First-principles data

At the r2SCAN+rVV10 with HSE06 band edges level, R-3m RbLaSe$_2$(10-14) covered by P-4m2 InGaP$_2$(112) [zincblende (110)] shows a valence band lineup (film measured from the substrate) of 0.676 eV and a conduction band lineup (film measured from the substrate) of -0.414 eV. According to r2SCAN+rVV10, a P4$_2$/mnm TiO$_2$(110)/P4$_2$/mnm GeO$_2$(110) stack, lattice match 2 has an interface separation energy of 2.42 J m⁻², a shortest distance across the interface of 1.90 Å and a dipole-induced potential shift at the interface of -1.11 eV. At the r2SCAN+rVV10 level, CuZn(110) on MoN(0001) (δ-MoN structure) shows a work of interfacial separation per unit area of 2.37 J m⁻², an adhesion work (no more than twice the surface energy of the metal) of 2.37 J m⁻², a θ$_c$ of 62.2 deg and an interfacial distance of 1.41 Å. At the r2SCAN+rVV10 with HSE06 band edges level, P-3m1 Ho$_2$O$_2$Se(0001) covered by I-42d CuAlSe$_2$(101) (remark: 4f levels left out) shows a valence band lineup (film measured from the substrate) of 0.155 eV and a conduction band lineup (film measured from the substrate) of -0.498 eV. At the r2SCAN+rVV10 with HSE06 band edges level, P6$_3$/mmc MoTe$_2$(0001) covered by Cmcm CaSO$_4$(100) shows a valence band lineup (film measured from the substrate) of -3.74 eV and a conduction band lineup (film measured from the substrate) of 3.27 eV. According to r2SCAN+rVV10, a P6$_3$/mmc AuSn(0001)/P4$_2$/nmc ZrO$_2$(101) stack has a shortest distance across the interface of 2.10 Å. According to r2SCAN+rVV10, P6/mmm BaAg5(0001) on Pnma NiSi(001) has an interface separation energy of 2.35 J m⁻², a shortest distance across the interface of 2.44 Å and a contact potential difference Φ(film) − Φ(substrate) of -0.521 eV. According to r2SCAN+rVV10, an I4/mcm CuAl$_2$(110)/P3$_2$21 SiO$_2$(01-11) stack (remark: this method failed a lab check: work of separation) has an interface separation energy of 1.13 J m⁻². In experiments on the interface of Si with TiO2 (amorphous), the conduction band offset is 0.1 eV (TiO2's edge is the higher, film). In experiments on the interface of Si with TiO2 (anatase), the valence band offset is 1 eV (Si's edge is the higher, film, amorphous interfacial layer present, temperature-dependent leakage current). According to r2SCAN+rVV10 with HSE06 band edges, Fd-3m Si(100) covered by I4$_1$/amd TiO$_2$(112) has a valence band lineup (film measured from the substrate) of -3.38 eV and a conduction band lineup (film measured from the substrate) of -0.901 eV. According to r2SCAN+rVV10, an I4/mmm Mn$_2$Au(001)/P2$_1$3 RuGe(100) stack has a shortest distance across the interface of 2.52 Å and a dipole-induced potential shift at the interface of -0.725 eV. At the r2SCAN+rVV10 with HSE06 band edges level, Pnma BaCO3(001) on P63/mmc MoS2(0001) shows a valence band lineup (film measured from the substrate) of -0.308 eV and a conduction band lineup (film measured from the substrate) of 4.51 eV. At the r2SCAN+rVV10 with HSE06 band edges level, Ir(111) on an YVO$_4$(110) substrate shows an n-type Schottky barrier of 0.718 eV. At the HSE06 with r2SCAN's spin-orbit shift level, MoTe2 on Mo0.5W0.5S2 shows a calculated E$_g$(bottom layer) of 2.05 eV and a calculated E$_g$(top layer) of 1.37 eV. At the r2SCAN+rVV10 with HSE06 band edges level, P42/mbc PdSe(001) on F-43m GaAs(110) shows a valence band lineup (film measured from the substrate) of -0.281 eV and a conduction band lineup (film measured from the substrate) of -0.679 eV. According to r2SCAN+rVV10, P6/mmm YSi2(10-10) on Fm-3m Pt(100), fit 2 has an interface separation energy of 5.92 J m⁻², a shortest distance across the interface of 2.35 Å and a contact potential difference Φ(film) − Φ(substrate) of -1.31 eV. According to r2SCAN+rVV10, a Pnma Ca$_3$SiO(100)/Fm-3m CaF$_2$(110) stack has an interface separation energy of 1.14 J m⁻², a shortest distance across the interface of 2.21 Å and a dipole-induced potential shift at the interface of 0.831 eV.